Computed values

When a Zn atom (bonded to 4 O; 3.84 Å from the defect) (the higher in shift of 2 such) at interstitial H (charge -1; as a hydroxyl; nearest metals Zn at 2.0 Å, Zn at 2.3 Å, Zn at 2.5 Å, Zn at 2.5 Å and Zn at 2.8 Å) in amorphous In-Zn oxide (In:Zn = 1:5) is calculated with DFT (r2SCAN) (remark: not checked against measurements; a learned potential made the glass; it may ionize in a larger cell; metals trap two of the electrons, and in HSE06 such forms are almost never as stable as charge +1; without the cell's charged background, about 0.2 eV higher per unit of positive charge; with the core hole its sign may differ), the initial-state Zn 1s core-level binding energy shift relative to the Zn average in the defect-free film is 0.35 eV and the ΔE_B(Zn 1s, initial state) with respect to the same site in the defect-free cell is 0.12 eV.